Simulation summary

crystal & space group & system & functional & remark & result \\
\hline
KNbO3 & Pm-3m & under biaxial strain of +1.5% in the (001) plane & PET-OMAD-S (machine-learned potential) & - & ΔE vs. the undeformed cell 7.471 meV atom⁻¹; average in-plane normal stress (+ tensile, − compressive) 6.069 GPa \\
rock-salt NaF & Fm-3m & +2% uniaxial strain along [110], other dimensions held & vdW-DF-cx & - & frequency of the lowest Γ-point optical mode (negative values denote imaginary frequencies) 235.9 cm⁻¹ \\
GaB2N3 & Cmcm & in the unit cell of AlB2N3 & TPSS & - & directionally averaged hole effective mass (harmonic mean) 0.816 m0 \\
Sr3SeTe2 & P-6m2 & - & PET-OMat-S (machine-learned potential) & without LO-TO splitting & highest phonon wavenumber at q = 0 (without LO–TO splitting) 166 cm⁻¹ \\